Calculated properties

Zr2TiCu (P4/mmm), +1% biaxial strain in the (100) plane by SevenNet-0 (machine-learned potential) => lowest optical phonon frequency at Γ (imaginary shown as negative) 94.26 cm-1
Li2Nb2Se3O (P3m1) by PBEsol => lowest optical phonon frequency at Γ (imaginary shown as negative) -64.55 cm-1, average electronic part of the relative permittivity 12.17, isotropically averaged refractive index n(λ → ∞) 3.489
orthorhombic intermetallic HfTi2Sn (Pmmm) by PET-MAD-S 1.6 (machine-learned potential) => lowest optical phonon frequency at Γ (imaginary shown as negative) 98.10 cm-1
trigonal ordered Zn0.5Hg0.5Se0.25Te0.75 (P3m1), -0.8% biaxial strain in the (10-10) plane by Stillinger-Weber (force field) => lowest optical phonon frequency at Γ (imaginary shown as negative) 31.19 cm-1
TaTiW8 (P-1) by r2SCAN => lowest optical phonon frequency at Γ (imaginary shown as negative) 133.0 cm-1
orthorhombic intermetallic TaMo5 (Cmmm), +2% biaxial strain in the (001) plane by PBEsol => lowest optical phonon frequency at Γ (imaginary shown as negative) 155.4 cm-1
tetragonal ScZrN2 (scandium zirconium nitride) (P4/mmm), -1.5% uniaxial strain along [110] by PET-OMAD-S (machine-learned potential) => lowest optical phonon frequency at Γ (imaginary shown as negative) 241.7 cm-1
cubic Mn3ZnC (manganese zinc carbide) (Pm-3m), +2.4% biaxial strain in the (110) plane by r2SCAN => lowest optical phonon frequency at Γ (imaginary shown as negative) 134.5 cm-1
MoP (P-6m2) by N12 => lowest optical phonon frequency at Γ (imaginary shown as negative) 427.5 cm-1
tetragonal ordered In0.75Al0.25Sb (P-4m2) by r2SCAN => lowest optical phonon frequency at Γ (imaginary shown as negative) 38.96 cm-1, lattice thermal conductivity (κxx + κyy + κzz)/3 at 300 K 11.84 W/m-K, κph(300 K) perpendicular to the c axis 12.89 W/m-K, c-axis κ_lat at 300 K 9.730 W/m-K, direction-averaged lattice contribution to the thermal conductivity at 300 K with every element isotopically pure 11.91 W/m-K
cubic intermetallic MgRuIrAl (F-43m) by PET-OMat-S (machine-learned potential) => lowest optical phonon frequency at Γ (imaginary shown as negative) 121.8 cm-1
4H-SiC, +3% shear strain between [0001] and [1-100] by non-SCC DFTB (tight binding) => lowest optical phonon frequency at Γ (imaginary shown as negative) 201.8 cm-1
orthorhombic WAlO4 (tungsten aluminum oxide) (Cmmm), +2% biaxial strain in the (001) plane by HSE06 => lowest optical phonon frequency at Γ (imaginary shown as negative) 181.9 cm-1
tetragonal SrHfN2 (strontium hafnium nitride) (P4/nmm), on the lattice of BaHfN2 by PBEsol => lowest optical phonon frequency at Γ (imaginary shown as negative) 44.22 cm-1, average electronic part of the relative permittivity 6.772, isotropically averaged refractive index n(λ → ∞) 2.602
AuCu I, -2.4% uniaxial strain along [001], other dimensions held by PET-OMat-S (machine-learned potential) => lowest optical phonon frequency at Γ (imaginary shown as negative) 161.2 cm-1
orthorhombic ordered Ge0.5Si4.5C (Pmm2), +2.4% uniaxial strain along [100], other dimensions held by r2SCAN => lowest optical phonon frequency at Γ (imaginary shown as negative) 91.01 cm-1